Calculated properties

[RPBE] Si dangling bond back-bonded to three O atoms near the interface of SiO₂ on Si₀.₇₅Ge₀.₂₅(001) strained to Si, 3.6 Å into the amorphous SiO2 from interface 2, total charge 0, reaction: Si-H + H2S → Si-SH + H2 (remark: one path at one site in one model; not checked against measurements): initial-state energy relative to the isolated neutral passivated site and gas-phase H₂S = 0.72 eV, transition-state energy relative to the isolated neutral passivated site and gas-phase H₂S = 2.27 eV